Task: estimate the PBEsol+U result for the (10-10) surface plane of CsVI3 (P63/mmc, no. 194) (slab thickness = 20.7 Å) (remark: not the ground state).
Answer: net spin moment 0.60 μ_B/atom

Q: What does PBEsol give for the (11-20) surface plane of FeCo5Pd (R3m, no. 160) (slab thickness = 5.1 Å)?
A: The net spin moment is 1.68 μ_B/atom.

Q: What does PBEsol give for the (100) surface plane of SmNi2Si2 (I4/mmm, no. 139) (slab thickness = 7.9 Å)?
A: The net spin moment is 1.15 μ_B/atom.

Q: What does r2SCAN give for the (111) surface plane of Cr2Pt6B (Fm-3m, no. 225) (slab thickness = 9.2 Å)?
A: The net spin moment is 0.79 μ_B/atom.